Computed values

| crystal | method | remark | result |
|---|---|---|---|
| CHCHCHCH(C)O* → CHCCHCH(C)O* + H* on Mo(111) | rev-vdW-DF2 | this method missed its lab check | forward barrier Ea,fwd, referenced to the adsorbed reactant 0.84 eV |
| CH3C(CH2)OH* → CH3C(CH)OH* + H* on Ru(0001) | optB88-vdW//rev-vdW-DF2 | the same calculation in rev-vdW-DF2 missed its lab check | forward barrier Ea,fwd, referenced to the adsorbed reactant 0.29 eV; Ea,app (from the gas-phase reactant) -1.16 eV |